{"compound": "CHCHCHCCH* + O* -> CHCCHCHC* + OH* on Ru (10-11)", "method": "harmonic transition-state theory on RPBE//rev-vdW-DF2", "log10 of the forward rate coefficient in s⁻¹ per surface site at 200 °C, for unit coverages of the reactants": 0.6, "log10 of the forward rate coefficient in s⁻¹ per surface site at 300 °C, for unit coverages of the reactants": 2.8, "log10 of the forward rate coefficient in s⁻¹ per surface site at 400 °C, for unit coverages of the reactants": 4.4, "log10 of the backward rate constant in site⁻¹ s⁻¹ at 300 °C and unit coverages": 4.3}